{"compound": "thermal TiF₄–Si₃H₈ ALD cycle for TiSi₂ on the Si/Ti-terminated (131) face of C54-TiSi₂ (a < b < c)", "system": "doses: 10 Pa for 2 s then 100 Pa for 10 s, with 5 s purges", "method": "a mean-field microkinetic model on RPBE//rev-vdW-DF2 (worse than guessing on published processes)", "remark": "this model missed its lab check; some by-products' volatility is assumed; self-limited growth", "net areal density of Si atoms added per cycle at 400 °C [atoms/nm²]": 2.1, "net areal density of Ti atoms added per cycle at 400 °C [atoms/nm²]": 1.1}
{"compound": "thermal ALD of Ti5Si3 on Si/Ti-terminated Ti5Si3(0001) from Ti(N(CH3)2)2Cl2, then SiH2I2", "system": "doses: 10 Pa for 2 s then 100 Pa for 10 s, with 5 s purges", "method": "a mean-field microkinetic model on r²SCAN+rVV10//rev-vdW-DF2 (worse than guessing on published processes)", "remark": "this model missed its lab check; growth from the precursor alone may be false; the model has no sink for the precursor's carbon, so any that stays limits growth; some by-products' volatility is assumed; no growth of Ti5Si3, with solid SiC favoured; that may be false, as this functional puts deposition too far uphill; the precursor alone deposits more if its residues can form a compound", "net areal density of Si atoms added per cycle at 400 °C [atoms/nm²]": 0.00, "net areal density of Ti atoms added per cycle at 400 °C [atoms/nm²]": 0.00}